Computed values

Zr3TiNi4Ge4 (P-43m) | LDA | energy of mixing from TiNiGe and ZrNiGe in the F-43m structure: 14.22 meV/atom